{"formula": "Sn2Li2BrCl5", "sg": "P1, no. 1", "xc": "r2SCAN+rVV10", "remark": "doubtful", "average electron effective mass [m0]": 0.91}
{"formula": "TaTl2FrO4", "sg": "I-42m, no. 121", "xc": "r2SCAN", "average electron effective mass [m0]": 0.44}
{"formula": "ZnHg2Mg2S5", "sg": "R3m, no. 160", "xc": "HISS+SOC", "average electron effective mass [m0]": 0.20}
{"formula": "LaCsSeTe", "sg": "R3m, no. 160", "xc": "WC", "average electron effective mass [m0]": 0.59}
{"formula": "CsFr3At4", "sg": "Im-3m, no. 229", "xc": "r2SCAN", "average electron effective mass [m0]": 0.22}
{"formula": "Zn2BaCs2Se4", "sg": "C2/m, no. 12", "xc": "r2SCAN", "average electron effective mass [m0]": 0.27}
{"formula": "ThAg2Rb2O4", "sg": "C2/m, no. 12", "xc": "LDA", "average electron effective mass [m0]": 0.60}
{"formula": "VCu2AgSe4", "sg": "P-42m, no. 111", "xc": "HISS+SOC", "remark": "doubtful", "average electron effective mass [m0]": 4.32}
{"formula": "Al4GeO8", "sg": "C2/m", "xc": "optB88-vdW", "average electron effective mass [m0]": 0.43}
{"formula": "Ga2InYN4", "sg": "I-4, no. 82", "xc": "r2SCAN", "average electron effective mass [m0]": 0.21}
{"formula": "SnCaN2", "sg": "I-42d, no. 122", "xc": "r2SCAN", "average electron effective mass [m0]": 0.27}
{"formula": "SrBaO4", "sg": "C2/m", "xc": "vdW-DF2", "remark": "doubtful", "average electron effective mass [m0]": 0.86}